1. Hg11Te13 [P-42m], (001) slab: r2SCAN+rVV10 (remark: perhaps lowered by a distortion) surface energy 0.1 J/m2
2. FrTh2As3 [P-3m1]: r2SCAN+rVV10 shear modulus 26 GPa, Young's modulus 68 GPa
3. HfSi8N12 [P21/m]: r2SCAN meta-GGA density 4.11 g/cm³, energy above competing phases 69 meV/atom, cohesive energy 6.10 eV/atom
4. Rb4NaIn2TaSe8 [P42/nmc]: r2SCAN+rVV10 energy of formation -1.2 eV/atom